First-principles data

FeMnSr2O4 [No. 121] / r2SCAN+U+rVV10 / largest atomic moment 3.95 μB / magnetisation 0.00 T / lead of parallel spins over the best other order -67 meV per magnetic atom
CrAsS4 [No. 10] / DFT-PBE / magnetic moment 0.33 μB per atom
NiAs-type vanadium phosphide, double counting: fixed, kelvin: 600 / PBEsol+DMFT at 600 K with a fixed double counting / magnetic ions' share of the states at the poorer edge of the gap by DMFT, taken as 0 if there is no gap or a wide band sets it 0.0 %
BeHCl [No. 36], orbitals: Be Cl H / r2SCAN+rVV10 / exfoliation energy 11.8 meV/Å² / share of Be s at the top of a free layer's filled states 1 % / share of Be p at the top of a free layer's filled states 5 % / share of Cl s at the top of a free layer's filled states 0.0 % / share of Cl p at the top of a free layer's filled states 59 % / share of H s at the top of a free layer's filled states 33 %